Within HSE06+D3, astatine bromide (Cmc21) is found to have a position of the strongest Raman peak (HSE06) of 196 cm^-1, an absolute Raman efficiency of the dominant line above 50 cm⁻¹ at the HSE06 level of 22708.4 10⁻⁹ per cm and steradian, a sum of HSE06 scattering efficiencies of all Raman peaks above 50 cm⁻¹ excluding longitudinal optical phonons of 53457.3 10⁻⁹ per cm and steradian, a fraction of the total integrated Raman intensity in the strongest peak (HSE06) of 42 % and a maximum phonon frequency ω_max at Γ (HSE06, no NAC) of 196 cm^-1.

Within HSE06, LaCaHOCl2 (P4/nmm) (remark: with a line 81% as strong at 451 cm⁻¹) is found to have a position of the strongest Raman peak (HSE06) of 324 cm^-1.

Within HSE06+D3, InSbS3 (Pnma) is found to have a position of the strongest Raman peak (HSE06) of 301 cm^-1, an absolute Raman efficiency of the dominant line above 50 cm⁻¹ at the HSE06 level of 5502.7 10⁻⁹ per cm and steradian, a sum of HSE06 scattering efficiencies of all Raman peaks above 50 cm⁻¹ excluding longitudinal optical phonons of 24467.9 10⁻⁹ per cm and steradian, a fraction of the total integrated Raman intensity in the strongest peak (HSE06) of 22 % and a maximum phonon frequency ω_max at Γ (HSE06, no NAC) of 341 cm^-1.

Within HSE06, copper(II) tantalate (P21/c) (remark: with a line 91% as strong at 668 cm⁻¹) is found to have a position of the strongest Raman peak (HSE06) of 646 cm^-1.

MnBF5 (C2/c) was studied in HSE06, where its position of the strongest Raman peak (HSE06) equals 795 cm^-1, its absolute Raman efficiency of the dominant line above 50 cm⁻¹ at the HSE06 level equals 6.9 10⁻⁹ per cm and steradian, its sum of HSE06 scattering efficiencies of all Raman peaks above 50 cm⁻¹ excluding longitudinal optical phonons equals 19.6 10⁻⁹ per cm and steradian, its fraction of the total integrated Raman intensity in the strongest peak (HSE06) equals 35 % and its maximum phonon frequency ω_max at Γ (HSE06, no NAC) equals 1109 cm^-1.

β-MgCl2 (P-3m1) was studied in HSE06+D3, where its position of the strongest Raman peak (HSE06) equals 254 cm^-1, its absolute Raman efficiency of the dominant line above 50 cm⁻¹ at the HSE06 level equals 100.5 10⁻⁹ per cm and steradian, its sum of HSE06 scattering efficiencies of all Raman peaks above 50 cm⁻¹ excluding longitudinal optical phonons equals 108.7 10⁻⁹ per cm and steradian, its fraction of the total integrated Raman intensity in the strongest peak (HSE06) equals 93 % and its maximum phonon frequency ω_max at Γ (HSE06, no NAC) equals 356 cm^-1.